DFT results

HSE06 (partly with r²SCAN force constants) + T-matrix and Boltzmann transport gives substitutional Pb on the Si site (PbSi) in 3C-SiC in F-43m (neutral, 1e20 defects/cm³, 300 K, relaxation-time approximation) (remark: the same calculation in r2SCAN missed its lab check; from a small supercell, whose images affect the defect strongly) a phonon frequency f_50 at 50% of the accumulated κph of 7.1 THz and a MFP at the 50% point of the phonon thermal conductivity accumulation function of 77 nm.